vdW-DF-C09 gives a neutral Mn-on-Pd antisite defect in SrPdMnGe₂ [#119] (supercell of 25 atoms) a density of states within about 0.4 eV of the Fermi energy of 0.608 states/eV per atom and a max. atomic spin moment ms of 3.367 μB.
HSE06 predicts that Tl₂CdGeS₄ [#121] has a calculated band-gap energy of 1.59 eV.
PBEsol gives W₂MoN₃ [#187] a lattice parameter a of 2.846 Å, a c lattice constant of 8.581 Å, a crystal density of 13.95 g/cm³, a ⟨dNN⟩ of 2.159 Å and a shortest nearest-neighbor distance of 2.140 Å.
r2SCAN+SOC gives BaPt₂In [#194] (remark: doubtful: it includes the strain energy of another functional's geometry) a formation enthalpy of -0.73 eV atom⁻¹.
HSE06 predicts that a neutral Hf vacancy (16-fold site) in Hf4SiC2 [P21/m] (28-atom cell) has a density of states within about 0.4 eV of the Fermi energy of 0.351 states/eV per atom.
r2SCAN+rVV10 predicts that the (010) surface of NbRu3Ni2Al4 [Amm2] (8.4 Å film) has a work function Φ of 4.94 eV.
r2SCAN predicts that a (010) film of Ag3MnF7 (about 11 Å thick (on the ordered crystal's own axes), with Na for the outermost Ag) has a net magnetization of 0.27 μB/atom.
PBEsol gives Sc₂N [#141] a volume per atom of 15.6 A^3/atom.
HISS gives Mo-site W in MgMo₂Si₂ [#127] (1 out of 12) a density of states within about 0.4 eV of the Fermi energy of 0.062 states/eV per atom.
HSE06 predicts that Ni-site Pt in SrNiCuZn [#160] (1 out of 8) has a density of states within about 0.4 eV of the Fermi energy of 0.366 states/eV per atom.
rVV10 predicts that a sheet of HfV₂SnS₈ [#6] (2-layer-thick film) has a work function Φ of 6.11 eV.
LDA predicts that In₃Bi₃SeS₇ [#8] (remark: doubtful: it includes the strain energy of another functional's geometry) has an E_mix (ref. In₃Bi₃Se₈ and In₃Bi₃S₈, both R3̄m) of 1.497 meV/atom.
rVV10 gives a sheet of PdBr₃ [#12] (3-layer-thick film) (remark: doubtful: the cells may differ in a second way, such as a distortion that only some of them made, so their differences needn't come from the stated change) a cleavage energy Ecl of 0.37 J m⁻².
HSE06 gives MnIr₃Al₂ [#164] a net magnetization of 0.73 μB/atom.
HSE06 gives neutral C in an interstitial position in MgCu₉In₂ [#12] (vs. pure elements, 36 atoms/cell) (remark: doubtful: it includes the strain energy of another functional's geometry) a defect formation energy of 2.74 eV.
PBEsol predicts that a LaAuO(101) slab [#129] (3.5 Å thick layer) has a VBM depth below vacuum of 3.84 eV.